Q: What does transition-state theory on optB88-vdW//r²SCAN+rVV10 give for the reaction SiH3(NiPr2) → SiH2(NiPr2)* + H* (SiH3(NiPr2) = (diisopropylamino)silane) at a full inhibitor layer of aniline (bound by aniline → C6H6N* + ½ H2; 2.0 per nm²) on W(110) (clean surface) (at a gas pressure of 10 Pa, in a 1.48 nm² simulation cell) (remark: not checked against measurements; with estimated vibrations)?
A: The log10 k_fwd (k_fwd in s⁻¹, adsorbed reactant) at 250 °C is 12.7.

Task: estimate the transition-state theory on optB88-vdW//r²SCAN+rVV10 result for the reaction Ru(EtCp)* + H2 → RuH(EtCp)* + H* (with that H on an atom that held the fragment) on amorphous HfO2 slab with a surface OH density of 6.7 nm⁻² after a single ligand exchange between Ru(EtCp)2 and O-H* giving O-Ru(EtCp)* and HEtCp (at a gas pressure of 10 Pa, in a 1.19 nm² simulation cell) (remark: not checked against measurements; one patch of a glass that a learned potential made; the adsorbed molecule has a nearly broken bond; the reference surface relaxed to a lower form; with estimated vibrations).
Answer: log10 k_fwd (k_fwd in s⁻¹, adsorbed reactant) at 250 °C 6.0

Q: What does transition-state theory on optB88-vdW//r²SCAN+rVV10 give for the reaction N-H* + Hf(MeCp)2Me(OMe) → N-Hf(MeCp)2(OMe)* + CH4 (Hf(MeCp)2Me(OMe) = methoxo(methyl)bis(methylcyclopentadienyl)hafnium) at a full inhibitor layer of acetic acid (bound by AcOH + NH2* → C2H3O2* + NH3; 4.3 per nm²) on amorphous Si3N4 surface with 4.3 NH2 nm⁻² and 4.3 NH nm⁻² (at a gas pressure of 10 Pa, in a 1.16 nm² simulation cell) (remark: not checked against measurements; a spectator ligand has slipped on or left its metal; its edge-sharing tetrahedra may be unusually reactive; one patch of a glass that a learned potential made; the slab has a lower form; with estimated vibrations)?
A: The log10 k_fwd (k_fwd in s⁻¹, adsorbed reactant) at 250 °C is -14.1.

Task: estimate the transition-state theory on ωB97M-V//r²SCAN+rVV10 result for the reaction O-H* + Ru(tmm)(CO)3 → O-Ru(CO)3(tmm·H)* (Ru(tmm)(CO)3 = tricarbonyl(trimethylenemethane)ruthenium) at a full inhibitor layer of acetic acid (bound by AcOH + OH* → C2H3O2* + H2O; 0.7 per nm²) on methyl-terminated amorphous SiO2 with residual OH (2.8 Si-CH3 and 1.4 OH per nm²), a model of SiOCH (at a gas pressure of 10 Pa, in a 1.45 nm² simulation cell) (remark: not checked against measurements; one patch of a glass that a learned potential made; the slab may have a lower form; with estimated vibrations).
Answer: log10 k_fwd (k_fwd in s⁻¹, adsorbed reactant) at 250 °C -12.9

Q: What does transition-state theory on optB88-vdW//r²SCAN+rVV10 give for the reaction AlMe3 → AlMe2* + Me* (AlMe3 = trimethylaluminium) at a full inhibitor layer of bis(dimethylamino)dimethylsilane (bound by SiMe2(NMe2)2 + H* → SiC4H12N* + C2H7N; 1.8 per nm²), less one molecule per cell, on amorphous Al2O3 with 7.2 OH per nm² (1.11 nm² cell, gas at 10 Pa) (remark: not checked against measurements; one patch of a glass that a learned potential made; the slab has a lower form; with estimated vibrations)?
A: The log10 k_fwd (k_fwd in s⁻¹, adsorbed reactant) at 250 °C is 8.7.

Q: What does transition-state theory on rev-vdW-DF2//r²SCAN+rVV10 give for the reaction MoO2Cl2 → MoOCl2* + O* at a full inhibitor layer of acetic acid (bound by AcOH → C2H3O2* + ½ H2; 7.6 per nm²), less one molecule per cell, on Ru(0001) (clean surface) (at a gas pressure of 10 Pa, in a 1.57 nm² simulation cell) (remark: not checked against measurements; an unconfirmed saddle; the adsorbed precursor is ionized, so this holds only at about one per cell; with estimated vibrations)?
A: The log10 k_fwd (k_fwd in s⁻¹, adsorbed reactant) at 400 °C is 6.0.

Q: What does transition-state theory on rev-vdW-DF2//r²SCAN+rVV10 give for the reaction O-[C3H9Si]* + MoCl5 → O-MoCl4* + [C3H9Si]Cl at a full inhibitor layer of (dimethylamino)trimethylsilane (bound by SiMe3(NMe2) + H* → SiC3H9* + C2H7N; 2.8 per nm²) on Cu native-oxide surrogate, Cu2O(100) with 5.6 bridging OH per square nanometer (at a gas pressure of 10 Pa, in a 1.43 nm² simulation cell) (remark: not checked against measurements; an unconfirmed saddle; its electronic state is in doubt; the adsorbed precursor is ionized, so this holds only at about one per cell; with estimated vibrations)?
A: The log10 k_fwd (k_fwd in s⁻¹, adsorbed reactant) at 400 °C is -9.2.

Task: estimate the transition-state theory on rev-vdW-DF2//r²SCAN+rVV10 result for the reaction IiPr → C9H15N2* + H* (by C-H scission, with the H going to the surface's N; IiPr = 1,3-diisopropylimidazol-2-ylidene) on clean TiN(100) surface (at a gas pressure of 10 Pa, in a 1.16 nm² simulation cell) (remark: this method missed its lab check on sticking probabilities; crowded by its periodic images; with estimated vibrations).
Answer: log10 k_fwd (k_fwd in s⁻¹, adsorbed reactant) at 250 °C 3.0